Computed values

## lithium-intercalated graphite (LiC$_{6}$), (10$\bar{1}$0) surface plane, 11.2 Å thin film
GGA-PBEsol results
workfunction: 5.56 eV

## ordered PtSe$_{1.5}$Te$_{0.5}$ [P3m1], 2D sheet, thickness 1 layer
PBE+D3(BJ) results
remark: doubtful
workfunction: 4.94 eV

## Ge$_{3}$H, 2D sheet, fluorine replacing the outermost hydrogen
DFT-LDA results
workfunction: 7.29 eV

## MgGaN [P4/nmm], (100) surface, 4.8 Å film
GGA-PBEsol results
remark: doubtful
workfunction: 4.17 eV

## tungsten digermanide (WGe$_{2}$) [I4/mmm], (101) surface plane, 9.3 Å thin film
GGA-PBE results
workfunction: 4.71 eV

## Ni [Fm-3m], (110) surface, 7.3 Å film
GGA-PBE results
workfunction: 4.47 eV
measured: work function 5.04 eV (fcc, single crystal, (110) face, photoemission)

## zirconium (Zr), (11$\bar{2}$0)-oriented slab, about 8 Å thick, with hafnium in place of the outermost zirconium
r²SCAN results
workfunction: 3.16 eV

## BiSbSTe2, neutral Sb-on-Te antisite (next to 2 Bi and 1 Sb) in a sheet, 20-atom cell
optB86b-vdW results
remark: doubtful
workfunction: 5.38 eV

## ordered Hf$_{0.75}$Ti$_{0.25}$Se$_{2}$ [C2/m], 2D sheet, 2-layer
DFT-LDA results
workfunction: 5.55 eV

## TiMoP$_{2}$(010) surface [Imm2], 5.0 Å thin film
GGA-PBE results
workfunction: 4.42 eV

## rock-salt ZrN [Fm-3m], (001) surface, 11.4 Å film
GGA-PBEsol results
workfunction: 2.39 eV
measured: ZrN (Fm-3m): work function 3.9 eV

## hcp metallic lead(0001) surface, 14.6 Å thin film
GGA-PBE results
workfunction: 3.70 eV
measured: Pb (Fm-3m): work function 4 eV (photoelectric)

## AuAl [P21/m], (010) surface, 7.0 Å film
DFT-LDA results
workfunction: 4.49 eV

## MgAu$_{2}$TiGe$_{2}$(11$\bar{2}$0) surface [R3m], 8.6 Å thin film
GGA-PBEsol results
workfunction: 4.49 eV

## indium (In), (110)-oriented slab, about 13 Å thick, with silver in place of the outermost indium
r²SCAN results
workfunction: 4.14 eV

## Pt$_{2}$CdSn(11$\bar{2}$0) surface [P$\bar{6}$m2], 4.1 Å thin film
DFT-LDA results
workfunction: 4.81 eV

## MoCoSi(001) surface [Pnma], 10.4 Å thin film
revPBE results
workfunction: 4.29 eV

## CoNiSi$_{2}$(001) surface [P2$_{1}$], 13.4 Å thin film
revPBE results
workfunction: 4.50 eV

## TlGaSSe, Cd atom occupying a Tl lattice site ($\mathrm{Cd_{Tl}}$) in a sheet, doped with 11.1% cadmium
GGA-PBE results
remark: doubtful
workfunction: 5.46 eV

## ReRu$_{3}$(0001) surface [P6$_{3}$/mmc], 6.5 Å thin film
GGA-PBE results
workfunction: 4.89 eV

## Ge$_{4}$SiC$_{3}$(11$\bar{2}$0) surface [P3m1], 8.4 Å thin film
GGA-PBEsol results
workfunction: 4.56 eV

## PdNi3 [Pmmn], (100) surface, 8.3 Å film
DFT-LDA results
workfunction: 5.35 eV

## ZnNiTe$_{2}$(10$\bar{1}$0) surface [P$\bar{3}$m1], 3.7 Å thin film
GGA-PBEsol results
workfunction: 4.51 eV

## Zr2TaC2N [I4/mmm], (001) surface, 20.5 Å film
r²SCAN results
workfunction: 2.77 eV

## B2 LuAu [Pm-3m], (110) surface, 9.8 Å film
GGA-PBEsol results
workfunction: 3.61 eV

## HfSnS$_{2}$Se$_{2}$, neutral Sn antisite on the S site ($\mathrm{Sn_{S}}$) in a sheet, simulation box of 36 atoms
r²SCAN results
remark: doubtful
workfunction: 5.40 eV

## BiTaSe$_{4}$ [P2/m], 2D sheet, 2-layer
PBE+D3(BJ) results
remark: doubtful
workfunction: 5.35 eV

## distrontium cuprate (Sr$_{2}$CuO$_{3}$) [Immm], (001) surface plane, 12.5 Å thin film
optB86b-vdW results
workfunction: 2.41 eV

## 3R-tantalum carbosulfide, 2D sheet, thickness 1 layer
PBE+D3(BJ) results
workfunction: 5.31 eV

## trigonal dititanium carbide(11$\bar{2}$0) surface [R$\bar{3}$m], 4.6 Å thin film
GGA-PBE results
workfunction: 3.27 eV

## fcc iridium(001) surface, 7.7 Å thin film
optB86b-vdW results
workfunction: 5.80 eV
measured: work function 5.67 eV (fcc, single crystal, (001) face)

## TaSSe [P6$_{3}$mc], 2D sheet, thickness 1 layer
PBE+D3(BJ) results
remark: doubtful
workfunction: 5.46 eV